Computed values

initially bare Ni(111), after adsorbing 1.6 Cl per nm², 0.62 nm² cell by r2SCAN+rVV10 (remark: from a provisional projection) => bond-averaged Cl–Ni ICOHP for added Cl with 3-fold Ni coordination in an fcc hollow -1.54 eV, mean ICOBI per Cl–Ni bond for Cl adsorbed in an fcc hollow and coordinated to 3 Ni 0.22
tetragonal (P42/nmc) ZrO2 with La on 6.25% of the cation sites and Ta on 6.25% of the cation sites, stress-free, one quasi-random Zr28La2Ta2O64 cell by r2SCAN (remark: the same calculation in r2SCAN+rVV10 missed its lab check) => energy referenced to the polar Pca21 structure 9.5 meV per formula unit
amorphous In-Zn-O with In:Zn = 1:3, Zn atom (bonded to 4 O; 3.50 Å from the defect) at an O vacancy (charge 0; the missing O was bonded to 2 In and 2 Zn; nearest metals Zn at 1.6 Å, Zn at 1.8 Å, In at 1.9 Å, In at 2.8 Å and Zn at 2.9 Å) by r2SCAN (remark: such values missed their lab check; a learned potential made the glass) => nuclear quadrupole coupling constant C_Q of ⁶⁷Zn 22.7 MHz, EFG tensor asymmetry 0.48
gas-phase dissociative ionization e⁻ + Nb(NtBu)F3 → Nb(NtBu)F2 + F⁺ + 2 e⁻ by B2GP-PLYP-D3(BJ)//ωB97X-D3(BJ) (remark: not checked against measurements) => 0 K thermochemical limit for the reaction 23.58 eV
wurtzite GaN (P63mc), As on Ga's site, charge +1, spin 1/2, about C3v symmetry, nucleus: N with 1 As at 1.91 Å and 3 Ga at 1.99 to 2.01 Å, 3.36 Å from the atom with the most spin, mean of 3 alike by PBEsol on HSE06 geometries (remark: this charge is never the stable one) => isotropic part of the nitrogen-14 hyperfine tensor 48.3 MHz, b(¹⁴N) in A∥ = a + 2b 4.83 MHz, quadrupolar coupling constant C$_Q$ for nitrogen-14 1.72 MHz, integrated spin magnetization in the atom's Voronoi volume 0.104 electrons
H$_{12}$Si$_{108}$ model of a-Si:H with 10% H, reaction Si-Si + H2 → Si-H + H-Si of one molecule with one Si-Si bond, for a typical Si–Si bond of 2.33 Å, with 4 Si neighbors on the attacked atom and 4 on the leaving atom, whose other bonds make angles of 89°, 111° and 134° with this bond by r2SCAN+rVV10 (remark: this method missed its lab check on reaction energies; a learned potential made the glass; some cells of the glass have a lower form) => energy change on reaction, starting from the free gas and the gas-free glass (negative when favoured) 0.95 eV
bare (0001) face of ruthenium, tetraisopropoxohafnium adsorbed on a full inhibitor layer of (dimethylamino)trimethylsilane (bound by SiMe3(NMe2) → SiC5H14N* + ½ H2; 1.9 per nm²), 1.57 nm² periodic slab, gas held at 10 Pa by transition-state theory on rev-vdW-DF2//r2SCAN+rVV10 (remark: not checked against measurements; with estimated vibrations) => log10 of the equilibrium site occupancy (fraction of sites) by the intact molecule at 250 °C, neglecting reactions -15.0
conversion of adsorbed CH$_2$CH and adsorbed oxygen into adsorbed C$_2$H$_2$ and adsorbed OH on Ir(211) by r2SCAN+rVV10//rev-vdW-DF2 (remark: the same calculation in rev-vdW-DF2 missed its lab check) => E$_{act}$ vs. separately adsorbed reactants 2.02 eV
amorphous SiO$_2$ surface at a coverage of 4.1 Si-CH$_3$ groups per nm², C atom (in C2H4O2; bonded to 2 O and C, and to C of the surface) of reacted acetic acid (turned into C3H7O2 (with CH3 from the slab, on Si)), adsorption density 0.69 nm⁻² by r2SCAN ΔSCF on r2SCAN+rVV10 geometries (remark: its lab check passed, but had no case like this; one small patch, and a learned potential made the glass; other products may be lower) => carbon 1s ionisation energy referred to the adsorbate-free surface's vacuum level after calibration against a single measured line 292.82 eV
amorphous In-Ga-Zn-O (In:Ga:Zn = 5:1:3), Zn atom (bonded to 4 O; to 5 O without the defect; 2.54 Å from the defect) at an O vacancy holding one H (charge +1; as H on metal; the missing O was bonded to 2 In, 1 Ga and 1 Zn; nearest metals Ga at 2.0 Å, In at 2.3 Å, In at 2.5 Å, Zn at 2.5 Å and In at 3.4 Å) by r2SCAN (remark: such values missed their lab check; a learned potential made the glass) => nuclear quadrupole coupling constant C_Q of ⁶⁷Zn 39.9 MHz, EFG tensor asymmetry 0.74
gas-phase reaction [AlHMe2]2 → 2 AlHMe2 by ωB97M(2)//PBE0-D3(BJ) (remark: not checked against measurements) => dissociation enthalpy at 298 K 141.6 kJ/mol
orthorhombic YRhB$_4$ (Pbam), r²SCAN geometry, c < a < b setting by r2SCAN with spin–orbit coupling + Boltzmann transport with a constant mean free path (remark: the same calculation in r2SCAN missed its lab check; the mean Hall coefficient's sign depends on the scattering that is assumed) => ordinary Hall effect (OHE) coefficient in a weak a-axis magnetic field at 295 K (negative for electrons) -2.83 ×10⁻¹⁰ m³/C, normal Hall coefficient at 295 K (low field along b, negative for n-type conduction) 3.68 ×10⁻¹⁰ m³/C, low-field ordinary Hall coefficient R$_H$ at 295 K for B ∥ c -4.99 ×10⁻¹⁰ m³/C, directional mean of the ordinary Hall coefficient for ω$_{cτ}$ ≪ 1 at 295 K (R$_H$ < 0 for electrons) -1.38 ×10⁻¹⁰ m³/C
the aqueous conversion of [Cu(C6H15NO3)(H2O)]⁺ (roughly tetrahedral, singlet, ligand bound by 2 alcohol OH and 1 amine N, protonated at alcohol O and coordinated alcohol O ×2) to [Cu(C6H15NO3)(H2O)2]⁺ (tetrahedral, singlet, ligand bound by 1 alcohol OH and 1 amine N, protonated at alcohol O ×2 and coordinated alcohol O), balanced by liquid water; ligand, in any protonation state: triethanolamine by ωB97M-V/SMD//B3LYP-D4 with no outer waters (remark: not checked against measurements) => standard free energy change ΔG° at 25 °C 23.4 kJ/mol
fluorine substituting for oxygen in amorphous gallium zinc oxide with Ga:Zn = 1:1, O site, d(Ga–O) = 1.83, 1.88 Å and d(Zn–O) = 1.99 Å in the defect-free cell by HSE06 (remark: a learned potential made the glass; not checked against measurements; one site in one model; includes a lasting rearrangement of the glass) => (+/-) transition level below the conduction band 0.15 eV
otherwise clean Si(001)-2×1, with one Sb atom as the first atom's partner in its dimer, reaction Cl* + H* → HCl(g) (recombinative desorption) at neighbouring atoms of two dimers in one row (Si-Cl and Si-H), 2.36 nm² cell by transition-state theory on RPBE//r2SCAN+rVV10 (remark: r2SCAN+rVV10 missed its lab check on barriers; the products lie above the transition state; the saddle may be that of another motion) => log k (base 10, s⁻¹), 400 °C -3.7, log k (base 10, s⁻¹), 600 °C 0.3, log k (base 10, s⁻¹), 800 °C 2.9, log k (base 10, s⁻¹), 1000 °C 4.6
Ni/Si-terminated NiSi(111) with one Ni atom 4.0 Å below the surface replaced by Ir, shortest axis b, longest axis c by rev-vdW-DF2 => perpendicular height of iridium measured from the outermost atoms of the clean surface -3.94 Å, Ir displacement from the ideal lattice site 0.04 Å, nearest Ir–Si separation 2.35 Å, nearest Ir–Ni separation 2.69 Å, Bader effective charge of Ir -1.59 e, largest host-lattice atomic displacement u$_{max}$ 0.11 Å
clean amorphous InGaZnO$_4$, Cl atom (bonded to Si; Cl-Si 2.19 Å) of intact adsorbed Si2Cl6, adsorption density 0.86 nm⁻² by r2SCAN ΔSCF on r2SCAN+rVV10 geometries (remark: not checked against measurements; one small patch, and a learned potential made the glass; at best metastable, as a reacted form is lower) => Cl 2p3/2 BE shift (reference: Cl attached to Si in Si$_2$Cl$_6$ vapor) -1.96 eV, Cl 2p3/2 binding-energy shift excluding final-state relaxation, relative to Cl bound to Si in gaseous Si$_2$Cl$_6$ -0.80 eV, final-state relaxation contribution to the Cl 2p3/2 chemical shift from chlorine bonded to silicon in the free Si$_2$Cl$_6$ molecule -1.16 eV
ion-pair process e⁻ + FeCl(CO)$_2$ → [FeCl(CO)]⁻ + [CO]⁺ + e⁻ (gas phase) by PBE0-D3(BJ)//ωB97X-D3(BJ) (remark: not checked against measurements; a ground state's spin is unsure) => 0 K thermochemical limit for the reaction 13.47 eV
wurtzite-type GaN with zinc substituted on 12.5% and tin on 12.5% of the cation sites, cell and ions relaxed to zero stress, single Ga$_{36}$Zn$_6$Sn$_6$N$_{48}$ SQS cell by LDA (remark: not checked against measurements) => static dielectric constant perpendicular to c at fixed strain 11.05, static relative permittivity ε$_r$ along c at constant strain 12.41
perovskite SrTiO3 with 1 Mg for Ti and 1 O vacancy in 8 formula units, lowest arrangement found, stress-free, space group Pm, pseudocubic axes a ≤ b ≤ c by LDA (remark: the same calculation in PBEsol on the r2SCAN+rVV10 structure missed its lab check) => optical dielectric constant ε$_{opt}$ (E ∥ a) 5.70, ε$_∞$ (E ∥ b) 5.69, optical permittivity ε$_∞$ along c 5.73
the gas-phase reaction GaMe2(NHtBu) → GaMe2 + NHtBu by r2SCAN-D4//PBE0-D3(BJ) (remark: not checked against measurements) => bond dissociation energy at 298 K (as an enthalpy) 339.0 kJ/mol
the gas-phase ion-pair formation e⁻ + TaOCl3 → TaOCl2⁺ + Cl⁻ + e⁻ by ωB97M-V//ωB97X-D3(BJ) (remark: not checked against measurements) => 0 K thermochemical limit for the reaction 9.97 eV
wurtzite-type Al$_{0.67}$Sc$_{0.33}$N with calcium substituted on 2.08% and silicon on 2.08% of the cation sites, zero pressure, one Al$_{30}$Sc$_{16}$SiCaN$_{48}$ SQS, single-domain state by PBEsol (remark: not checked against measurements) => elastic constant C$_{11}$ 288 GPa, elastic constant C$_{12}$ 144 GPa, elastic constant C$_{13}$ 131 GPa, elastic constant C$_{33}$ 185 GPa, elastic constant C$_{44}$ 94 GPa
reaction Co(Cp)* → Co* + (Cp)* on Co/Si-terminated CoSi(100) by rev-vdW-DF2 (remark: this method missed its lab check; a much lower path may exist; DFT didn't follow the whole path) => forward activation barrier from the adsorbed reactant 2.23 eV